Calculated properties

Crystal  Space group  Case  Method  Result
tetragonal Ag1 In1 S4 Sn1  P4<sub>1</sub>22, #91  carriers: both  HSE  HSE06 conduction-band effective mass in the light-mass direction 0.16 m₀; m<sub>e</sub>* (HSE06, heaviest direction) 0.16 m₀; assured electron density-of-states effective mass (HSE06) 0.15 m₀; n-type Fermi surface complexity factor N<sub>v</sub>*K* from HSE06 0.9; assured electron Fermi-surface complexity factor N<sub>v</sub>*K* at the HSE06 level 0.9; smallest HSE06 direct gap between the first and second conduction bands near the band edge 0.39 eV
orthorhombic S1 Sb2 Se2  Pnma, #62  carriers: electrons  HSE  HSE06 conduction-band effective mass in the light-mass direction 0.31 m₀; m<sub>e</sub>* (HSE06, heaviest direction) 0.99 m₀; density of states effective mass for electrons m<sub>de</sub> with the HSE06 hybrid functional 0.66 m₀; assured electron density-of-states effective mass (HSE06) 0.65 m₀; n-type Fermi surface complexity factor N<sub>v</sub>*K* from HSE06 1.9; assured electron Fermi-surface complexity factor N<sub>v</sub>*K* at the HSE06 level 1.9
rhombohedral Cd1 Ga1 Sb1 Te1  R3m, #160  carriers: electrons  HSE  HSE06 conduction-band effective mass in the light-mass direction 0.04 m₀; m<sub>e</sub>* (HSE06, heaviest direction) 0.07 m₀; assured electron density-of-states effective mass (HSE06) 0.04 m₀; n-type Fermi surface complexity factor N<sub>v</sub>*K* from HSE06 0.9; assured electron Fermi-surface complexity factor N<sub>v</sub>*K* at the HSE06 level 0.9; smallest HSE06 direct gap between the first and second conduction bands near the band edge 1.34 eV
Zn3SbI3  Pm  carriers: both  HSE  HSE06 conduction-band effective mass in the light-mass direction 0.20 m₀; m<sub>e</sub>* (HSE06, heaviest direction) 0.27 m₀; density of states effective mass for electrons m<sub>de</sub> with the HSE06 hybrid functional 0.22 m₀; assured electron density-of-states effective mass (HSE06) 0.22 m₀; n-type Fermi surface complexity factor N<sub>v</sub>*K* from HSE06 0.9; assured electron Fermi-surface complexity factor N<sub>v</sub>*K* at the HSE06 level 0.9
monoclinic Cd3 Cl1 I2 P1  Pm, #6  carriers: both  HSE  HSE06 conduction-band effective mass in the light-mass direction 0.21 m₀; m<sub>e</sub>* (HSE06, heaviest direction) 0.24 m₀; density of states effective mass for electrons m<sub>de</sub> with the HSE06 hybrid functional 0.21 m₀; assured electron density-of-states effective mass (HSE06) 0.21 m₀; n-type Fermi surface complexity factor N<sub>v</sub>*K* from HSE06 1; assured electron Fermi-surface complexity factor N<sub>v</sub>*K* at the HSE06 level 1
monoclinic dibarium titanate  -  carriers: electrons  HSE  HSE06 conduction-band effective mass in the light-mass direction 0.51 m₀; m<sub>e</sub>* (HSE06, heaviest direction) 1.32 m₀; assured electron density-of-states effective mass (HSE06) 0.78 m₀; n-type Fermi surface complexity factor N<sub>v</sub>*K* from HSE06 1; assured electron Fermi-surface complexity factor N<sub>v</sub>*K* at the HSE06 level 1; smallest HSE06 direct gap between the first and second conduction bands near the band edge 0.17 eV
tetragonal ordered MgSe<sub>0.2</sub>S<sub>0.8</sub>  I4/mmm, #139  carriers: electrons  HSE  HSE06 conduction-band effective mass in the light-mass direction 0.34 m₀; m<sub>e</sub>* (HSE06, heaviest direction) 0.35 m₀; assured electron density-of-states effective mass (HSE06) 0.35 m₀; n-type Fermi surface complexity factor N<sub>v</sub>*K* from HSE06 2.8; assured electron Fermi-surface complexity factor N<sub>v</sub>*K* at the HSE06 level 1.1; smallest HSE06 direct gap between the first and second conduction bands near the band edge 0.24 eV
trigonal In4 O9 Sc2  P-3c1, #165  carriers: electrons  HSE  HSE06 conduction-band effective mass in the light-mass direction 0.32 m₀; m<sub>e</sub>* (HSE06, heaviest direction) 0.36 m₀; assured electron density-of-states effective mass (HSE06) 0.33 m₀; n-type Fermi surface complexity factor N<sub>v</sub>*K* from HSE06 1; assured electron Fermi-surface complexity factor N<sub>v</sub>*K* at the HSE06 level 1; smallest HSE06 direct gap between the first and second conduction bands near the band edge 0.84 eV
MgCN2  R-3m  carriers: electrons  HSE  HSE06 conduction-band effective mass in the light-mass direction 0.68 m₀; m<sub>e</sub>* (HSE06, heaviest direction) 1.03 m₀; assured electron density-of-states effective mass (HSE06) 2.05 m₀; n-type Fermi surface complexity factor N<sub>v</sub>*K* from HSE06 3.6; assured electron Fermi-surface complexity factor N<sub>v</sub>*K* at the HSE06 level 3.6; HSE06 minimum same-k energy spacing from the lowest conduction band to the next near the conduction band minimum (up to 5 eV) 3.30 eV